Computed values

crystal & system & functional & remark & result \\
\hline
indium gallium oxide (amorphous, 2 In per 1 Ga) & In atom (bonded to 6 O; to 7 O without the defect; 2.51 Å from the defect) at an O vacancy (charge +2; the missing O was bonded to 4 In; nearest metals In at 1.8 Å, In at 2.3 Å, In at 2.5 Å, In at 2.8 Å and Ga at 3.5 Å) & HSE06 on r2SCAN geometries & such values missed their lab check, which had only other elements; a learned potential made the glass; includes a lasting rearrangement of the glass & ¹¹⁵In C_Q 159 MHz \\
In-Ga-Zn oxide (amorphous, 5:1:6 metal atomic ratio) & In atom (bonded to 6 O; 3.57 Å from the defect) at an O vacancy with one H 2.7 Å away (charge -1; as H on metal; the missing O was bonded to 1 In and 3 Zn; the metals nearest to the vacant site are Zn at 1.6 Å, Zn at 1.8 Å, In at 2.0 Å, Zn at 2.2 Å and Zn at 3.1 Å) & r²SCAN & such values missed their lab check, which had only other elements; a learned potential made the glass; it may ionize in a larger cell; metals trap two of the electrons, and in HSE06 such forms are almost never as stable as charge +1 & ¹¹⁵In C_Q 145 MHz; electric field gradient asymmetry parameter 0.88 \\
In-Ga-Zn oxide (amorphous, 3:2:1 metal atomic ratio) & In atom (bonded to 6 O; 2.76 Å from the defect) at interstitial H (charge -1; as a hydroxyl; nearest metals Ga at 2.4 Å, In at 2.8 Å, Zn at 2.9 Å, Zn at 3.0 Å and Ga at 3.6 Å) & HSE06 on r2SCAN geometries & such values missed their lab check, which had only other elements; a learned potential made the glass; it may ionize in a larger cell; metals trap two of the electrons, and in HSE06 such forms are almost never as stable as charge +1; includes a lasting rearrangement of the glass & ¹¹⁵In C_Q -243 MHz \\
In-Ga-Zn oxide (amorphous, 2:3:1 metal atomic ratio) & In atom (with a share of the trapped electrons; neighbours O at 2.14, 2.15 and 2.17 Å; nearest metal Ga at 2.69 Å; 1.69 Å from the defect) at an O vacancy (charge 0; the missing O was bonded to 1 In and 2 Ga; nearest metals Ga at 1.6 Å, In at 1.7 Å, Ga at 2.8 Å, Ga at 3.2 Å and Ga at 3.6 Å) & r²SCAN & such values missed their lab check, which had only other elements; a learned potential made the glass; includes a lasting rearrangement of the glass & ¹¹⁵In C_Q -333 MHz; electric field gradient asymmetry parameter 0.23 \\
indium zinc oxide (amorphous, 5 In per 1 Zn) & In atom (bonded to 6 O at 2.08 to 2.40 Å), pristine structure from quench run 3 & LAK on r2SCAN geometries & such values missed their lab check, which had only other elements; a learned potential made the glass & ¹¹⁵In C_Q -267 MHz \\
indium zinc oxide (amorphous, 2 In per 1 Zn) & In atom (bonded to 6 O; 2.88 Å from the defect) at interstitial H (charge -1; as a hydroxyl; nearest metals Zn at 2.4 Å, In at 2.6 Å, In at 2.7 Å, Zn at 2.8 Å and In at 2.9 Å) & LAK on r2SCAN geometries & such values missed their lab check, which had only other elements; a learned potential made the glass; it may ionize in a larger cell; metals trap two of the electrons, and in HSE06 such forms are almost never as stable as charge +1; includes a lasting rearrangement of the glass & ¹¹⁵In C_Q 287 MHz \\
In-Ga-Zn oxide (amorphous, 2:1:3 metal atomic ratio) & In atom (with a share of the trapped electrons; neighbours O at 2.14, 2.21, 2.33 and 2.36 Å; nearest metal Ga at 2.86 Å; 1.87 Å from the defect) at an O vacancy holding one H (charge -1; as H on metal; the missing O was bonded to 2 In and 1 Ga; nearest metals In at 1.9 Å, Ga at 1.9 Å, In at 2.4 Å, Zn at 2.6 Å and Zn at 3.3 Å) & r²SCAN & such values missed their lab check, which had only other elements; a learned potential made the glass; it may ionize in a larger cell; metals trap two of the electrons, and in HSE06 such forms are almost never as stable as charge +1; the sign means little, as η is near 1 & ¹¹⁵In C_Q -240 MHz; electric field gradient asymmetry parameter 0.96 \\
amorphous InGaZnO4 quenched at 3 K/ps & In atom (bonded to 5 O; to 6 O without the defect; 2.40 Å from the defect) at an O vacancy (charge +2; the missing O was bonded to 2 In, 1 Ga and 1 Zn; nearest metals Zn at 2.3 Å, Ga at 2.3 Å, In at 2.4 Å, In at 2.4 Å and Zn at 3.7 Å) & HSE06 on r2SCAN geometries & such values missed their lab check, which had only other elements; a learned potential made the glass & ¹¹⁵In C_Q -176 MHz \\
amorphous In-Ga-Zn oxide (In:Ga:Zn = 4:1:1) & In atom (bonded to 6 O at 2.11 to 2.29 Å), defect-free, quenched sample 6 & LAK on r2SCAN geometries & such values missed their lab check, which had only other elements; a learned potential made the glass & ¹¹⁵In C_Q 112 MHz \\
indium zinc oxide (amorphous, 1 In per 2 Zn) & In atom (bonded to 5 O; 3.68 Å from the defect) at an O vacancy holding one H (charge +1; as H on metal; the missing O was bonded to 3 Zn; nearest metals Zn at 1.7 Å, Zn at 1.8 Å, Zn at 2.7 Å, Zn at 2.9 Å and Zn at 3.2 Å) & r²SCAN & such values missed their lab check, which had only other elements; a learned potential made the glass & ¹¹⁵In C_Q 290 MHz; electric field gradient asymmetry parameter 0.89 \\
indium zinc oxide (amorphous, 1 In per 5 Zn) & In atom (bonded to 6 O; 3.91 Å from the defect) at interstitial H (charge -1; as H on metal; nearest metals Zn at 1.7 Å, Zn at 1.7 Å, Zn at 2.9 Å, Zn at 3.1 Å and Zn at 3.2 Å) & r²SCAN & such values missed their lab check, which had only other elements; a learned potential made the glass; usually not the lowest form at this charge & ¹¹⁵In C_Q 141 MHz; electric field gradient asymmetry parameter 0.59 \\
indium gallium oxide (amorphous, 3 In per 1 Ga) & In atom (bonded to 6 O at 2.09 to 2.36 Å), pristine structure from quench run 8 & r2SCAN with semicore states & such values missed their lab check, which had only other elements; a learned potential made the glass & ¹¹⁵In C_Q -227 MHz \\
amorphous In2O3 (a-In2O3) & In atom (neighbours O at 2.14, 2.20, 2.20, 2.34 and 2.41 Å; H at 1.79 Å; nearest metal In at 3.18 Å; 1.79 Å from the defect) at an O vacancy holding two H (charge 0; as two H on metals; the missing O was bonded to 3 In; nearest metals In at 2.2 Å, In at 2.3 Å, In at 2.4 Å, In at 3.2 Å and In at 3.2 Å) & LAK on r2SCAN geometries & such values missed their lab check, which had only other elements; a learned potential made the glass & ¹¹⁵In C_Q -357 MHz; electric field gradient asymmetry parameter 0.85 \\
In-Ga-Zn oxide (amorphous, 3:1:1 metal atomic ratio) & In atom (bonded to 5 O; to 6 O without the defect; 2.91 Å from the defect) at interstitial H (charge -1; as a hydroxyl; nearest metals Zn at 2.5 Å, Ga at 2.7 Å, In at 2.7 Å, Zn at 2.7 Å and In at 2.9 Å) & HSE06 on r2SCAN geometries & such values missed their lab check, which had only other elements; a learned potential made the glass; it may ionize in a larger cell; metals trap two of the electrons, and in HSE06 such forms are almost never as stable as charge +1 & ¹¹⁵In C_Q -179 MHz \\